With r2SCAN, we obtain for CeOsPN (P4/nmm) a ρel-ph (T = 300 K, lowest-resistivity direction) of 19.01 μΩ-cm, a ρ_max/ρ_min over crystal directions of 148.24, a phonon contribution to the resistivity at 77 K (Ziman formula, r2SCAN meta-GGA) of 4.59 μΩ-cm, a r2SCAN relative temperature coefficient of the electron-phonon resistivity, d(ln ρ)/dT, at 300 K of 0.37 % per K, a r2SCAN Drude scattering time τ at 300 K of 24.1 fs and a r2SCAN plasma frequency of 2.67 eV. With r2SCAN, we obtain for Ti3As (Pm-3n) a ΔEf of -0.55 eV/atom.